DFT results

Compound  System  Method  Remark  E_initial w.r.t. isolated dangling bond (q = 0) + H₂(g) + hole at the Si₀.₇₅Ge₀.₂₅ VB edge [eV]
Si dangling bond back-bonded to one Ge, one O and one Si near the interface of HfO₂/SiO₂ on Si₀.₇₅Ge₀.₂₅(001) pseudomorphically strained to Si  0.6 Å into the Si0.75Ge0.25 from interface 1, the upper (001) face of Si0.75Ge0.25 against SiO2, total charge +1, reaction: Si-H + H on an anion → bare Si + H2  HSE06  one path at one site in one model; the reactants have a lower arrangement; this method missed its lab check  -0.18
a Si dangling bond (backed by three Si) near the interface of SiO2 on Si0.75Ge0.25(001) strained to Si  0.8 Å into the Si0.75Ge0.25 from interface 2, total charge +1, reaction: Si-H + H on an anion → bare Si + H2  HSE06  one path at one site in one model; the H2 is bound to the site; the reactants have a lower arrangement; this method missed its lab check  0.33